| crystal | space group | system | method | specific surface energy [J/m²] |
|---|---|---|---|---|
| CuInSn | P42/mmc | (101) surface, 14.6 Å film | MACE-MPA-0 (machine-learned potential) | 0.46 |